Computed values

When ordered AlW0.5Mo0.5 (space group C2/m) ((001)-plane biaxial strain: -1%) is calculated with PBEsol, the density of states N(E) averaged over approximately EF ± 0.2 eV is 0.522 states/eV per atom, the average Fermi velocity is 6.576 10⁵ m/s, the E_strain is 3.998 meV/atom and the mean in-plane stress (negative in compression) is -4.191 GPa.